Calculated properties

r2SCAN ΔSCF on r2SCAN+rVV10 geometries predicts that a surface Ru atom (bonded to 6 Al and 4 Ru, and to 2 C of the adsorbate; 0.2 Å above the adsorbate-free surface's top heavy atom) beside reacted tricarbonyl(2,3-dimethylbutadiene)ruthenium (split into C8H10O2Ru (on Al and Ru) and CO (on Ru)) on clean RuAl(110) (adsorbed at an areal density of 1.00/nm²) (remark: its lab check passed, but had no case like this; other products may be lower) has a binding energy offset of the ruthenium 3d5/2 photoemission peak from the substrate's own peak of 0.72 eV, a Ru 3d5/2 BE shift from the substrate line (initial-state part only) of 0.63 eV and a screening component of the substrate-referenced ruthenium 3d5/2 binding-energy shift of 0.09 eV.